r2SCAN+D3(BJ) predicts that Nb substituting for Ga in hexagonal GaTe (P63/mmc) (1 in 16) has a lattice parameter a of 4.079 Å, a cell parameter along the c axis of 17.00 Å and a lattice volume change on a per-atom basis of 0.409 %.
DFT (r2SCAN) gives a gallium substitutional on aluminum in tetragonal MgZr6Al (P4/mmm) (1/4 substitution) a lattice parameter a of 4.430 Å, a cell parameter along the c axis of 8.820 Å, a mean distance between the dopant and its 12 nearest neighbours of 3.093 Å and a lattice volume change on a per-atom basis of -0.286 %.
hybrid DFT (HSE06) predicts that an arsenic substitutional on nitrogen (next to 3 Ga and 1 Mg) in monoclinic MgGa2SnN4 (Pm) (1/16 substitution) has a lattice parameter a of 5.402 Å, a length of lattice vector b of 3.348 Å, a cell parameter along the c axis of 5.811 Å, a mean distance between the dopant and its 4 nearest neighbours of 2.377 Å and a lattice volume change on a per-atom basis of 4.482 %.
DFT (r2SCAN) gives a gallium substitutional on zinc in tetragonal ScHfZnIn (P4mm) (1/8 substitution) a lattice parameter a of 3.139 Å, a cell parameter along the c axis of 8.067 Å, a mean distance between the dopant and its 12 nearest neighbours of 2.977 Å and a lattice volume change on a per-atom basis of 0.093 %.
r2SCAN+D3(BJ) gives TaSSe (R3m) a lattice parameter a of 3.385 Å, a cell parameter along the c axis of 18.84 Å, a D_calc of 7.779 g cm⁻³, a mean distance to the closest neighbouring atom of 2.508 Å and an average layer-to-layer distance of 6.281 Å.
DFT (r2SCAN) predicts that a cerium substitutional on barium in rhombohedral BaMoO3 (R-3m) (1/7 substitution) has a lattice parameter a of 5.697 Å, a cell parameter along the c axis of 6.984 Å, a mean distance between the dopant and its 12 nearest neighbours of 2.780 Å and a lattice volume change on a per-atom basis of -0.648 %.
DFT (r2SCAN) predicts that a titanium substitutional on hafnium in monoclinic ScHf2Co4Si4 (C2/m) (1/6 substitution) has a lattice parameter a of 7.447 Å, a length of lattice vector b of 12.46 Å, a cell parameter along the c axis of 3.734 Å, a mean distance between the dopant and its 12 nearest neighbours of 2.715 Å and a lattice volume change on a per-atom basis of -0.920 %.
DFT (r2SCAN) predicts that a niobium substitutional on iron in CuAl2-type iron distannide (1/8 substitution) (remark: not the ground state) has a lattice parameter a of 6.688 Å, a cell parameter along the c axis of 5.324 Å, a mean distance between the dopant and its 10 nearest neighbours of 2.868 Å and a lattice volume change on a per-atom basis of 2.702 %.
DFT (r2SCAN) gives a sulfur substitutional on nitrogen (next to 4 Cr, 1 Mo and 1 Ta) in tetragonal TaMo2CrN2 (P4mm) (1/8 substitution) a lattice parameter a of 3.084 Å, a cell parameter along the c axis of 7.775 Å, a mean distance between the dopant and its 6 nearest neighbours of 2.326 Å and a lattice volume change on a per-atom basis of 3.778 %.
DFT (r2SCAN) predicts that Mg substituting for Al (site 4 of 4) in Ga2Al4P3As3 (P3m1) (1 in 16) has a lattice parameter a of 3.933 Å, a cell parameter along the c axis of 19.51 Å, a mean distance between the dopant and its 4 nearest neighbours of 2.490 Å and a lattice volume change on a per-atom basis of 0.694 %.
DFT (r2SCAN) gives Li substituting for Al in Mn2CoAl (F-43m) (1 in 8) a lattice parameter a of 5.881 Å, a mean distance between the dopant and its 8 nearest neighbours of 2.486 Å and a lattice volume change on a per-atom basis of -1.390 %.
DFT (r2SCAN) predicts that a silicon substitutional on indium (site 1 of 5) in monoclinic In5GaP5As (Cm) (1/15 substitution) has a lattice parameter a of 15.26 Å, a length of lattice vector b of 4.139 Å, a cell parameter along the c axis of 9.812 Å, a mean distance between the dopant and its 4 nearest neighbours of 2.305 Å and a lattice volume change on a per-atom basis of -1.211 %.
DFT-PBEsol predicts that MnPtAl (P63/mmc) has a lattice parameter a of 4.295 Å, a cell parameter along the c axis of 5.287 Å, a D_calc of 10.89 g cm⁻³, a mean distance to the closest neighbouring atom of 2.534 Å and a shortest nearest-neighbor distance of 2.480 Å.
DFT (r2SCAN) gives a thallium substitutional on aluminum (site 2 of 4) in rhombohedral Sr3MgAl8 (R3m) (1/32 substitution) a lattice parameter a of 5.741 Å, a cell parameter along the c axis of 28.38 Å, a mean distance between the dopant and its 6 nearest neighbours of 3.040 Å and a lattice volume change on a per-atom basis of 0.962 %.
r2SCAN+rVV10 gives an arsenic substitutional on selenium in trigonal TaPtSe2Te2 (P-3m1) (1/8 substitution) a lattice parameter a of 3.720 Å, a cell parameter along the c axis of 12.03 Å, a mean distance between the dopant and its 3 nearest neighbours of 2.495 Å and a lattice volume change on a per-atom basis of -2.036 %.
hybrid DFT (HSE06) predicts that tetragonal SrCaCr2O8 (I-4m2) has a lattice parameter a of 7.424 Å and a cell parameter along the c axis of 6.385 Å.